Computed values

1. CaZn2Si2 [Imm2], (100) surface, 4.1 Å film: GGA-PBE ⟨d_NN⟩ 2.652 Å, slab thickness between the outermost nuclei 2.720 Å, shortest interatomic distance 2.511 Å
2. TiCo [Pm-3m], (110) surface, 16.6 Å film: GGA-PBEsol ⟨d_NN⟩ 2.495 Å, slab thickness between the outermost nuclei 14.66 Å, shortest interatomic distance 2.346 Å
3. CrCo2Si [Fm-3m], (110) surface, 3.9 Å film: GGA-PBEsol ⟨d_NN⟩ 2.334 Å, slab thickness between the outermost nuclei 2.124 Å, shortest interatomic distance 2.326 Å
4. Au1 Co1 Si2 [#31], (010) face, d_slab = 11.0 Å: GGA-PBE ⟨d_NN⟩ 2.342 Å, slab thickness between the outermost nuclei 9.522 Å, shortest interatomic distance 2.233 Å
5. chalcopyrite copper indium disulfide, (110) face, d_slab = 3.9 Å: GGA-PBE ⟨d_NN⟩ 2.328 Å, slab thickness between the outermost nuclei 2.538 Å, shortest interatomic distance 2.230 Å
6. Hf1 S2 Se2 Sn1 [#8], 2D sheet, layer number N = 1: PBE+D3(BJ) ⟨d_NN⟩ 2.581 Å, geometric thickness (center to center of the outermost atoms) 3.115 Å, a 3.661 Å, unit-cell parameter b 6.557 Å
7. MgAgN [Pnma], (010) surface, 7.1 Å film: GGA-PBEsol ⟨d_NN⟩ 2.174 Å, slab thickness between the outermost nuclei 5.431 Å, shortest interatomic distance 2.120 Å
8. B3 aluminum monophosphide, (110) face, d_slab = 9.7 Å: GGA-PBE ⟨d_NN⟩ 2.355 Å, slab thickness between the outermost nuclei 8.139 Å, shortest interatomic distance 2.330 Å
9. Mo3 Se1 Te7 W1 [#6], 2D sheet, 2 monolayers: PBE+D3(BJ) ⟨d_NN⟩ 2.703 Å, geometric thickness (center to center of the outermost atoms) 23.95 Å, mean spacing of neighbouring layers 13.32 Å
10. S1 Se1 Sn1 [#156], 2D sheet, 3 monolayers: PBE+D3(BJ) ⟨d_NN⟩ 2.638 Å, geometric thickness (center to center of the outermost atoms) 14.95 Å, mean spacing of neighbouring layers 5.935 Å
11. rocksalt tin(II) selenide, (001) face, d_slab = 9.0 Å: r²SCAN ⟨d_NN⟩ 2.895 Å, slab thickness between the outermost nuclei 5.803 Å, shortest interatomic distance 2.889 Å
12. lanthanum yttriate (LaYO3) [#156], (11-20) face, d_slab = 7.6 Å: GGA-PBE ⟨d_NN⟩ 2.224 Å, slab thickness between the outermost nuclei 5.989 Å, shortest interatomic distance 2.155 Å